Within PBEsol on HSE06 geometries, B on Ga's site next to Zn on Ga's site in wurtzite GaN [P63mc] (charge 0, spin 1/2, about C1 symmetry, nucleus: Ga with 4 N at 1.94 to 1.96 Å, 3.5 Å from the atom with the most spin) is found to have a nuclear quadrupole coupling constant (NQCC) of gallium-69 of 3.21 MHz and a site spin magnetisation (Voronoi-cell integration) of -0.001 electrons. Within HSE06 ΔSCF, a Hf atom (bonded to 5 O at 1.97 to 2.11 Å; 6.0 Å from the defect's centre; 0.8 Å into the amorphous HfO2 from the interface) at interstitial H (charge +1; 1.9 Å into the amorphous Al2O3 from the interface) in a stack of bilayer of a-HfO$_{2}$ on top of a-Al$_{2}$O$_{3}$ (remark: atoms' shifts narrowly missed their lab check; one small model of the interface; the frozen core made Hf's shifts 21% too large in test molecules) is found to have a ΔE$_{B}$(Hf 4f) referenced to the average line position inside the a-HfO$_{2}$ layer without the defect of 0.20 eV. An O atom (bonded to 2 In, 1 Ga and 1 Zn; 3.84 Å from the defect) at interstitial H (charge -1; as H on metal; nearest metals Zn at 1.9 Å, In at 1.9 Å, Zn at 2.1 Å, Zn at 2.2 Å and In at 3.4 Å) in amorphous phase of In-Ga-Zn-O with 2:1:3 cation stoichiometry was studied in HSE06 on r²SCAN geometries (remark: such values missed their lab check; a learned potential made the glass; usually not the lowest form at this charge; includes a lasting rearrangement of the glass), where its ¹⁷O quadrupolar coupling constant C_Q equals 1.94 MHz. Within r2SCAN, a defect pair of Mg on the Zr site and Ta on the Zr site in monoclinic ZrO$_{2}$ (lowest formation energy configuration for each q) (remark: not checked against measurements) is found to have an algebraically smallest eigenvalue of P$_{ij}$, the elastic dipole tensor, in the -1 charge state with E$_{F}$ at the valence-band edge (positive if the crystal expands) of -9.7 eV, a middle of the three eigenvalues of the elastic dipole P, charge state q = -1, Fermi level pinned at the VBM, P > 0 for expansion of -3.7 eV and an elastic dipole tensor, max. principal value (q = -1, E$_{F}$ at VBM, > 0 for expansion) of -2.5 eV. Within r2SCAN, Pt diffusing interstitially in ZnO (path: the lowest for long-range travel within one plane, charge 0) (remark: a rival form or path lies close; not checked against measurements) is found to have a migration energy E$_{m}$ at ΔV/V$_{0}$ = -1.5% (hydrostatic) of 1.294 eV, a migration energy E$_{m}$ at ΔV/V$_{0}$ = +1.5% (hydrostatic) of 1.298 eV, a migration barrier E$_{m}$ (ε$_{biaxial}$ = -2%, (001) plane) of 1.399 eV, a migration barrier E$_{m}$ (ε$_{biaxial}$ = +2%, (001) plane) of 1.169 eV, an activation energy for migration in the most favorable orientation, uniaxially stressed along [100] to -1% strain of 1.347 eV and an activation energy for migration in the most favorable orientation, uniaxially stressed along [100] to +1% strain of 1.288 eV. one adsorbed Fe atom on an Au(100) substrate was studied in RPBE (remark: the same calculation in r2SCAN+rVV10 missed its lab check on barriers), where its adatom migration barrier for hopping in the most favourable direction equals 0.993 eV and its barrier for replacement of a surface-layer atom by the adatom (exchange process) equals 0.121 eV. Within PBEsol, the band of the O-H stretch of weakly hydrogen-bonded OH bonded to two Hf (one mode per cell) at the reacting site after the step O-H* + MoO2Cl2 → O-MoO2Cl* + HCl on OH-terminated monoclinic HfO$_{2}$(001) (7.6 bridging OH nm⁻²) (slab model with a cell area of 1.1 nm²) (remark: not checked against measurements; the product may have lower forms) is found to have an IR intensity per cell with the field normal to the surface of 39 km/mol. interstitial F in a stack of monoclinic HfO2(010) between TiN(001) electrodes with 3.7 more O per nm² (2.3 Å inside the electrode from interface 1, 9.4×10¹³ per cm²) was studied in PBEsol (remark: one site in one model; the defect moves or rebonds away from this site; not checked against measurements), where its E$_{form}$ (E$_{F}$ = electrode Fermi level, μ referenced to molecular F$_{2}$) equals 0.98 eV. An ordered monolayer of the sulfonic acid C4H10O3S (R-SO3H → RSO3* + H*, R = butyl, H* on a surface anion) on bare hexagonal La2O3(0001) (3.74 molecules per nm², 2 per cell) was studied in rev-vdW-DF2 (remark: this kind of calculation missed its lab check; such tilts were far too large; includes a rearrangement of the surface), where its mean chain tilt from the substrate normal equals 28.5 °. the first transition state in the aqueous cleavage of the Si-N bond of SiH(OH)2-NHSiH3 (a cluster model of silicon nitride) by H2F3⁻ (3 further explicit waters, etchant at 1 mol/L, associative path; at this point: Si-F forms and H transfer) was studied in ωB97M-V/SMD//B3LYP-D4, where its Wiberg bond order (WBO) of the silicon–nitrogen bond to the leaving group equals 0.50, its IAO partial charge of the central Si equals 1.61 e, its net atomic charge of the leaving N from IAO population analysis equals -0.96 e and its Wiberg bond index of the forming Si–F bond equals 0.15. Within r2SCAN, interstitial Fe in Al8SbAs7 [F-43m] (an ordered alloy) is found to have a d$_{min}$(Fe–As), q = +2 of 2.47 Å, a d$_{min}$(Fe–Al), q = +1 of 2.58 Å and a d$_{min}$(Fe–Al), q = 0 of 2.51 Å. Within harmonic transition-state theory on RPBE//rev-vdW-DF2, (CH₃)₂NNH₂(ads) → CH₃N(CH₂)NH₂(ads) + H(ads) on Rh(111) at a PF₃ precoverage of 3.0 nm⁻² (surface cell area 1.01 nm²) (remark: the barrier may be too high, as the path starts above the reactants' lowest state; the layer rearranges into a higher form than its reference, and a lower one may exist; any barrier to entering the layer is left out; may be too fast, as any rise to the separated fragments isn't counted) is found to have a log10 of the reactive uptake coefficient at 300 °C, excluding site blocking by the layer of -13.0.